Calculated properties

crystal & system & theory & remark & initial-state Ga 1s core-level shift (CLS) from the mean Ga binding energy in the defect-free film [eV] & initial-state Ga 1s core-level binding energy shift relative to the same atom in the defect-free structure [eV] \\
\hline
indium gallium oxide (amorphous, 1 In per 1 Ga) & Ga atom (bonded to 4 O; 3.06 Å from the defect) at interstitial H (charge -1; as a hydroxyl; nearest metals Ga at 2.3 Å, Ga at 2.6 Å, In at 2.6 Å, In at 2.9 Å and Ga at 3.1 Å) & r²SCAN & not checked against measurements; a learned potential made the glass; metals trap two of the electrons, and in HSE06 such forms are almost never as stable as charge +1; includes a lasting rearrangement of the glass; without the cell's charged background, about 0.2 eV higher per unit of positive charge; with the core hole its sign may differ & 0.68 & 0.08 \\
amorphous Ga-Zn oxide (Ga:Zn = 5:1) & Ga atom (bonded to 5 O; 3.15 Å from the defect) at interstitial H (charge +1; as a hydroxyl; nearest metals Ga at 2.3 Å, Ga at 2.4 Å, Ga at 2.6 Å, Zn at 2.6 Å and Ga at 3.1 Å) & r²SCAN & not checked against measurements; a learned potential made the glass; without the cell's charged background, about 0.2 eV higher per unit of positive charge; with the core hole its sign may differ & 0.34 & 0.18 \\
indium gallium oxide (amorphous, 1 In per 5 Ga) & Ga atom (bonded to 4 O; to 5 O without the defect; 2.78 Å from the defect) at interstitial H (charge -1; as a hydroxyl; nearest metals Ga at 2.6 Å, In at 2.7 Å, Ga at 2.8 Å, Ga at 2.9 Å and Ga at 3.2 Å) & r²SCAN & not checked against measurements; a learned potential made the glass; metals trap two of the electrons, and in HSE06 such forms are almost never as stable as charge +1; includes a lasting rearrangement of the glass; without the cell's charged background, about 0.2 eV higher per unit of positive charge; with the core hole its sign may differ & 0.19 & 0.22 \\
Ga₂O₃ in the amorphous phase & Ga atom (bonded to 5 O; to 4 O without the defect; 3.83 Å from the defect) at interstitial H (charge -1; as a hydroxyl; nearest metals Ga at 2.4 Å, Ga at 2.5 Å, Ga at 2.7 Å, Ga at 2.7 Å and Ga at 2.8 Å) & r²SCAN & not checked against measurements; a learned potential made the glass; metals trap two of the electrons; without the cell's charged background, about 0.2 eV higher per unit of positive charge; with the core hole its sign may differ & -0.28 & -0.10 \\
amorphous multicomponent oxide with In, Ga and Zn cations in a mole ratio of 5:1:3 & Ga atom (neighbours O at 1.81, 1.82 and 1.85 Å; H at 1.65 Å; nearest metal Zn at 3.07 Å; 1.65 Å from the defect) at an O vacancy holding one H (charge +1; as H on metal; the missing O was bonded to 1 In, 1 Ga and 1 Zn; nearest metals Ga at 1.7 Å, Zn at 1.8 Å, In at 2.3 Å, Zn at 3.4 Å and In at 3.5 Å) & r²SCAN & not checked against measurements; a learned potential made the glass; without the cell's charged background, about 0.2 eV higher per unit of positive charge; with the core hole its sign may differ & 0.43 & 0.85 \\
indium gallium oxide (amorphous, 2 In per 1 Ga) & Ga atom (bonded to 4 O; 3.89 Å from the defect) at interstitial H (charge -1; as H on metal; nearest metals In at 1.8 Å, In at 2.0 Å, Ga at 2.4 Å, Ga at 3.3 Å and Ga at 3.6 Å) & r²SCAN & not checked against measurements; a learned potential made the glass; usually not the lowest form at this charge; without the cell's charged background, about 0.2 eV higher per unit of positive charge; with the core hole its sign may differ & 0.19 & -0.31 \\
gallium zinc oxide (amorphous, 1 Ga per 1 Zn) & Ga atom (bonded to 5 O; 3.38 Å from the defect) at an O vacancy holding two H (charge 0; as two H on metals; the missing O was bonded to 2 Ga and 1 Zn; nearest metals Ga at 1.7 Å, Ga at 2.0 Å, Zn at 2.4 Å, Zn at 3.0 Å and Zn at 3.3 Å) & r²SCAN & not checked against measurements; a learned potential made the glass; with the core hole its sign may differ & -0.47 & -0.26 \\
amorphous multicomponent oxide with In, Ga and Zn cations in a mole ratio of 1:2:1 & Ga atom (bonded to 4 O; 3.22 Å from the defect) at an O vacancy (charge +2; the missing O was bonded to 1 In, 1 Ga and 1 Zn; nearest metals Zn at 2.4 Å, Ga at 2.8 Å, In at 2.9 Å, Ga at 3.1 Å and Ga at 3.2 Å) & r²SCAN & not checked against measurements; a learned potential made the glass; without the cell's charged background, about 0.2 eV higher per unit of positive charge; with the core hole its sign may differ & 0.12 & 0.11 \\